Computed values

Q: What does r²SCAN + SOC give for Bi(AsF6)F2 (P21/m)?
A: The SOC-induced valence-band spin splitting is 0.00 meV, the valence-band linear Rashba/Dresselhaus spin-splitting coefficient is 0.00 eV Å, the conduction-band spin splitting is 0.00 meV and the spin-splitting coefficient αCB is 0.00 eV Å.

Task: estimate the r²SCAN + SOC result for KLiSnAs2 (C2/m).
Answer: SOC-induced valence-band spin splitting 0.00 meV, valence-band linear Rashba/Dresselhaus spin-splitting coefficient 0.00 eV Å, conduction-band spin splitting 0.00 meV and spin-splitting coefficient αCB 0.00 eV Å

Q: What does r²SCAN + SOC give for RbLaGe(CN2)4 (I-4)?
A: The SOC-induced valence-band spin splitting is 0.00 meV and the conduction-band spin splitting is 0.00 meV.

Q: What does r²SCAN + SOC give for SBr4 (Ama2)?
A: The SOC-induced valence-band spin splitting is 37 meV, the valence-band linear Rashba/Dresselhaus spin-splitting coefficient is 0.32 eV Å, the conduction-band spin splitting is 7 meV and the spin-splitting coefficient αCB is 0.12 eV Å.

Task: estimate the r²SCAN + SOC result for Li3OsH7 (Cm).
Answer: SOC-induced valence-band spin splitting 35 meV and conduction-band spin splitting 100 meV

Q: What does r²SCAN + SOC give for yttrium sulfide (C2/c)?
A: The SOC-induced valence-band spin splitting is 0.00 meV, the valence-band linear Rashba/Dresselhaus spin-splitting coefficient is 0.00 eV Å, the conduction-band spin splitting is 0.00 meV and the spin-splitting coefficient αCB is 0.00 eV Å.

Task: estimate the r²SCAN + SOC result for C24H32N10O10Zn (P-1).
Answer: SOC-induced valence-band spin splitting 0.00 meV, valence-band linear Rashba/Dresselhaus spin-splitting coefficient 0.00 eV Å, conduction-band spin splitting 0.00 meV and spin-splitting coefficient αCB 0.00 eV Å

Q: What does r²SCAN + SOC give for tantalum dioxide (P2_1/c)?
A: The SOC-induced valence-band spin splitting is 0.00 meV, the valence-band linear Rashba/Dresselhaus spin-splitting coefficient is 0.00 eV Å, the conduction-band spin splitting is 0.00 meV and the spin-splitting coefficient αCB is 0.00 eV Å.

Task: estimate the r²SCAN + SOC result for C10H14NO5P (P2_1).
Answer: SOC-induced valence-band spin splitting 0.00 meV and conduction-band spin splitting 0.00 meV

Q: What does r²SCAN + SOC give for LiZr(CO3)(PO4) (P2_1)?
A: The SOC-induced valence-band spin splitting is 0.00 meV and the conduction-band spin splitting is 17 meV.

Q: What does r²SCAN + SOC give for C4H7LiO2 (P21/c)?
A: The SOC-induced valence-band spin splitting is 0.00 meV, the valence-band linear Rashba/Dresselhaus spin-splitting coefficient is 0.00 eV Å, the conduction-band spin splitting is 0.00 meV and the spin-splitting coefficient αCB is 0.00 eV Å.

Task: estimate the r²SCAN + SOC result for Ba3SeF3 (R-3).
Answer: SOC-induced valence-band spin splitting 0.00 meV, valence-band linear Rashba/Dresselhaus spin-splitting coefficient 0.00 eV Å, conduction-band spin splitting 0.00 meV and spin-splitting coefficient αCB 0.00 eV Å

Q: What does r²SCAN + SOC give for Na2Zn2(C2O4)3·2H2O (P2_1/c)?
A: The SOC-induced valence-band spin splitting is 0.00 meV, the valence-band linear Rashba/Dresselhaus spin-splitting coefficient is 0.00 eV Å, the conduction-band spin splitting is 0.00 meV and the spin-splitting coefficient αCB is 0.00 eV Å.

Task: estimate the r²SCAN + SOC result for potassium tritelluride (Pnma).
Answer: SOC-induced valence-band spin splitting 0.00 meV, valence-band linear Rashba/Dresselhaus spin-splitting coefficient 0.00 eV Å, conduction-band spin splitting 0.00 meV and spin-splitting coefficient αCB 0.00 eV Å

Task: estimate the r²SCAN + SOC result for Na3BiSiO4(CO3) (P21/m).
Answer: SOC-induced valence-band spin splitting 0.00 meV, valence-band linear Rashba/Dresselhaus spin-splitting coefficient 0.00 eV Å, conduction-band spin splitting 0.00 meV and spin-splitting coefficient αCB 0.00 eV Å

Q: What does r²SCAN + SOC give for Y2SnSe4 (C2/m)?
A: The SOC-induced valence-band spin splitting is 0.00 meV, the valence-band linear Rashba/Dresselhaus spin-splitting coefficient is 0.00 eV Å, the conduction-band spin splitting is 0.00 meV and the spin-splitting coefficient αCB is 0.00 eV Å.